DFT results

r2SCAN meta-GGA gives V2CoRuAs2 in P21/m a formation energy of -0.43 eV per atom.
r2SCAN meta-GGA predicts that tetragonal Cr₅CuS₈ in I-4m2 has a formation energy of -0.95 eV per atom.
r2SCAN meta-GGA predicts that ZnAl2Se4 in I4122 has a shear modulus of 12 GPa and a Young's modulus of 30 GPa.
r2SCAN+rVV10 predicts that Mn5PtAs2 in Pmm2 (remark: the magnetic order is undecided) has a magnetic moment of 0.41 μB per atom.
r2SCAN+U predicts that triclinic MoMn₂O₆ in P-1 has a largest atomic moment of 4.09 μB, a magnetisation of 0.00 T and a lead of parallel spins over the best other order of -2 meV per magnetic atom.
r2SCAN meta-GGA predicts that cubic RhCo₃ in Fm-3m has a largest atomic moment of 2.16 μB, a magnetisation of 1.69 T, a size of the spin polarisation at Fermi level of 70 % and a lead of parallel spins over the best other order of 212 meV per magnetic atom.
r2SCAN meta-GGA gives Fe3RhAl4 in I4/mmm a magnetic moment of 0.37 μB per atom.
r2SCAN+U predicts that orthorhombic CuSiO₃ in Pbcn has a density of 4.17 g/cm³ and an energy above competing phases of 51 meV/atom.
r2SCAN meta-GGA predicts that cubic Ni₆TiSi in Fm-3m has a magnetic moment of 0.00 μB per atom.
r2SCAN+U predicts that monoclinic Mn₃F₈ in P2₁/c has a density of 3.56 g/cm³ and an energy above competing phases of 15 meV/atom.
r2SCAN meta-GGA gives monoclinic ScMnN₂ in P2₁/c a density of 5.07 g/cm³, an energy above competing phases of 12 meV/atom, a cohesive energy of 5.58 eV/atom and a states at Fermi level of 0.06 per eV per atom.
r2SCAN meta-GGA gives tetragonal ReSc₂ in I4/mmm a formation energy of -0.05 eV per atom.